Simulation summary

## Cl2 F2 Fr2 Hg1(0 0 1) surface (I4/mmm), 8.0 Å thick film
DFT-PBEsol results
ionization potential (IP): 5.50 eV

## Ir1 V11 (Immm)
DFT (r2SCAN) results
N(E) within ~0.4 eV of EF: 1.202 states/eV per atom

## Pb7 S1 Se2 Te4 (P1), point defect Pb(i)^{0}, supercell of 28 atoms
hybrid DFT (HSE06) results
computed largest gap near EF: 0.244 eV
computed occupied-unoccupied gap: 0.239 eV

## Ge1 Ni3 Sc2 Sn1 (Pm)
MACE-MPA-0 (machine-learned potential) results
aggregate shear-wave velocity VS: 2.789 km/s
ΘD (elastic): 368.1 K